Computed values

| Crystal | System | Method | Remark | Result |
|---|---|---|---|---|
| the reaction HCOOH* → CHOH* + O* on Ir(111) precovered with 1.9 (EtCp) per nm² | 1.61 nm² cell | r²SCAN+rVV10//rev-vdW-DF2 | not checked against measurements | ΔEr (each adsorbed species calculated separately) 0.03 eV |
| otherwise H-covered Ge(001) with a (2×1) reconstruction | reaction GeH2* → Ge* + H2(g) (elimination from an adsorbed fragment; the group's H leaves with one of its own H atoms) bridging the two atoms of one dimer (Ge and Ge), 2.56 nm² supercell | HSE06-D3(BJ)//r²SCAN+rVV10 with a CCSD(T) cluster correction | not checked against measurements; the surface rearranged as it relaxed | reaction energy with products at infinite separation 0.57 eV; energy of reaction to the adsorbed products (desorption not included) 0.53 eV; desorption energy E_des (gaseous product) 0.04 eV |
| amorphous Zr2Al2O7 | reaction Zr-O + H2 → Zr-H + H-O of one molecule with one Zr-O bond, at one 2 Å bond picked for a low product, with the attacked Zr bonded to 6 O, and the leaving O to 3 Zr at angles of 103° and 126° to the bond | r²SCAN+rVV10 | this method missed its lab check on reaction energies; a learned potential made the glass; other bonds change too; the search is unsure in glasses with a metal; the attacked bond doesn't fully break | energy of reaction from the separated gas molecule and glass, negative when energetically favored 0.53 eV |
| surface reaction cyclo[CH(SiI₂)CHCHCHCH]* → (Cp)* + SiI₂* over Ni/Si-terminated NiSi(010), axis setting b < a < c | - | RPBE//rev-vdW-DF2 | not checked against measurements; a bond is so stretched that an adsorbate may be little more than its pieces | ΔEr (each adsorbed species calculated separately) -0.46 eV |
| HI(ads) → H(ads) + I(ads) on Al/Rh-terminated RhAl(110) with a preadsorbed I coverage of 4.9 nm⁻² | supercell area of 1.01 nm² | optB88-vdW//rev-vdW-DF2 | not checked against measurements; an adsorbed state may be short-lived | ΔEr (each adsorbed species calculated separately) -1.05 eV |
| organosilicate glass (SiCOH) with CH3/Si = 1/3 (Si₃₀C₁₀O₅₅H₃₀ model) | reaction Si-CH3 + HBr → Si-Br + CH4 of one molecule with one Si-CH3 bond, at one 1.84 Å Si–C linkage selected for a low-energy saddle point, target Si bonded to 3 O and 1 C, leaving C to 3 H and 1 Si, with Si–C–X angles of 111°, 111° and 111° | r²SCAN on r²SCAN+rVV10 geometries | the same calculation in r2SCAN+rVV10 missed its lab check on reaction energies; the glass is a bond-switching model | ΔE_rxn (vs. free molecule + empty glass, by-product removed to the gas phase, negative = favourable) -0.95 eV |
| bare β-Si3N4(0001) | reaction SiH2(NEt2)2 → SiH2(NEt2)* + NEt2* (dissociative adsorption), cell area 1.50 nm² | RPBE//r²SCAN+rVV10 | not checked against measurements; other bonds change too | reaction energy ΔE (separated reactants → product) -2.68 eV |
| reaction Ta(cyclo[CCHCHCHCH])(Cp)* → Ta(Cp)* + cyclo[CCHCHCHCH]* on N-terminated ε-TaN(10-11) | - | RPBE//rev-vdW-DF2 | this method puts whole depositions too far uphill; an adsorbate's ring lies on the surface, and has nearly left its metal | ΔEr (each adsorbed species calculated separately) -0.10 eV |
| reaction ScCp3* → ScCp2* + (Cp)* on Sc/Si-terminated ScSi(010) (axes c < a < b) | - | RPBE//rev-vdW-DF2 | this method puts whole depositions too far uphill; an adsorbate's ring lies on the surface, and has nearly left its metal | ΔEr (each adsorbed species calculated separately) -1.09 eV |
| bare cubic zinc-blende ZnS(110) | etch step *Zn + *SH + HCl(g) → *Zn-Cl + H2S(g) (HCl turning SH into H2S; once the site has reacted with 1 HCl), 1.22 nm² supercell | ωB97M-V//r²SCAN+rVV10 | not checked against measurements; other bonds change too | most favorable ΔEr among the sites examined, with reactants and products both at infinite separation -0.24 eV |
| the reaction H2* → 2 H* on Ru(10-15) precovered with 1.2 cymene per nm² | 1.69 nm² cell, cymene: p-cymene | RPBE//rev-vdW-DF2 | not checked against measurements; an adsorbed state may be short-lived; it may split as it lands | ΔEr (each adsorbed species calculated separately) -1.04 eV |
| *CH₃N(CH₃)CH₂CH₂NCH₃ → *CH₃N(CH₃)CH₂CHNCH₃ + *H on Ni₂Al₃(101̄1) (Al-terminated) | - | r²SCAN+rVV10//rev-vdW-DF2 | not checked against measurements | ΔEr (each adsorbed species calculated separately) -0.22 eV |
| reaction Al(CH3CH(CH2)CH3)3I* → Al(CH3CH(CH2)CH3)2I* + CH3CH(CH2)CH3* on Al/Cu-terminated θ-CuAl2(101) | - | rev-vdW-DF2 | this method puts whole depositions too far uphill | ΔEr (each adsorbed species calculated separately) -0.56 eV |
| the reaction NiHCl* → NiCl* + H* on Al-terminated NiAl(100) | - | RPBE//rev-vdW-DF2 | this method puts whole depositions too far uphill | ΔEr (each adsorbed species calculated separately) 0.15 eV |
| cleavage of CO₂* into CO* and O* on Mo(321) with 9.0 CO per nm² preadsorbed | supercell area of 1.11 nm² | r²SCAN+rVV10//rev-vdW-DF2 | not checked against measurements; the layer rearranges into a higher form than its reference, and a lower one may exist; the surface itself rearranges; the layer rearranges into a lower form than its reference; the layer has a lower arrangement that the search missed; the search may have missed a lower arrangement of the layer | ΔEr (each adsorbed species calculated separately) -0.73 eV |
| Al(C₂H₅)Br–Br bond-breaking step Al(C₂H₅)Br₂* → Al(C₂H₅)Br* + Br* on Al-terminated D023-ZrAl₃(110) | - | optB88-vdW//rev-vdW-DF2 | this method puts whole depositions too far uphill | ΔEr (each adsorbed species calculated separately) -0.06 eV |